Calculated properties

Compound; Case; Theory; Minimum N-Ga distance between adsorbate N and surface Ga [Å]; Largest Δr(Si–N) upon adsorption [Å]; Largest Δr(C–N) upon adsorption [Å]; Largest Δr(Si–H) upon adsorption [Å]
SiH3[N(CH3)2] adsorbed on clean GaP(110); adsorbed as the whole molecule, 0.80 per square nanometre; r2SCAN+rVV10; 2.17; 0.090; 0.039; -0.014